* N diffusion into the stepped Ir(211) surface, 1.4 N atoms/nm², from its most stable site on the surface to that up to 2.15 Å deep: BEEF-vdW on rescaled rev-vdW-DF2 geometries overall barrier (without zero-point energy) 2.32 eV
* H abstraction from N2H4* to give NH2NH* and H* on Mo(110) bearing 1.7 PhEt per nm², 1.75 nm² cell, PhEt: ethylbenzene: optB88-vdW//rev-vdW-DF2 (remark: the same calculation in rev-vdW-DF2 missed its lab check on clean surfaces' barriers; the search may have missed a lower arrangement of the layer; any barrier to entering the layer is left out) energy of the transition state relative to the gas-phase reactant -0.81 eV
* methylated a-SiO2 (SiOCH model) with 2.8 Si-CH3 and 1.4 OH per nm², inhibitor layer of 1,2,4-triazole (bound by triazole + OH* → C2H2N3* + H2O), 1.45 nm² cell: optB88-vdW//r2SCAN+rVV10 (remark: r2SCAN+rVV10 missed its lab check on layers' densities and losses; another form might fill its gaps; one patch of a glass that a learned potential made; the slab may have a lower form; this layer may not form) saturation coverage (until sites run out or further molecules gain over 0.6 eV less than the first) 0.7 molecules per nm²
* CuAl2 [I4/mcm, tetragonal], suspended (100)-oriented film, 1.1 nm in thickness,, 11 atomic layers, both faces Al-terminated and cut 1.09 Å above the next Al layer, 300 K, current along [001]: RPBE on rescaled r2SCAN geometries (remark: not checked against measurements) ballistic conductance per width 14.5 G₀/nm, ballistic conductance per cross-sectional area 1.00 ×10¹⁵ S/m², ratio to the bulk's ballistic conductance per area 0.886, ratio to the bulk's conductivity (at the same constant relaxation time) 0.764
* cleavage of bromine from surface-bound SiH2Br2, with SiH2Br and Br both staying adsorbed, on tetragonal MoSi2(112) terminated by silicon: rev-vdW-DF2 (remark: this method missed its lab check) activation barrier from the adsorbed reactant 0.23 eV, energy of the transition state relative to the gas-phase reactant -0.24 eV
* chlorine-modified amorphous InGaZnO4 (bare starting surface, 6.0 substitutions/nm², each replacing one O with 2 Cl), reaction O(surface) + Cl2(g) → 2 Cl(surface) + 1/2 O2(g), 1.16 nm² cell: HSE06//r2SCAN+rVV10 (remark: not checked against measurements; a rebuilt layer, which a real surface needn't reach; one patch of a glass that a learned potential made) mean reaction energy (from zero up to this coverage) -1.20 eV
* free-standing cubic (P-43m) HfO2(111) slab with 4 cation layers, bare, held to its symmetry: HSE06 on r2SCAN+rVV10 geometries (remark: not checked against measurements; keeps its phase only while its symmetry is held) surface energy (mean of both faces) 1.12 J/m², energy relative to the bulk monoclinic (P21/c) phase 572.6 meV per cation, magnitude of the difference between its faces' vacuum levels 0.04 eV
* antipolar Pbca phase of Hf0.5Zr0.5O2 with Sc substituted on 6.25% of the cation sites and 1.56% of the O sites vacant for charge compensation, clamped to the polar phase's (111) plane at -2% biaxial strain, in its own lowest orientation, one quasi-random Hf15Zr15Sc2O63 cell: DFT-PBEsol (remark: not checked against measurements) energy relative to the polar Pca21 film -15.0 meV per formula unit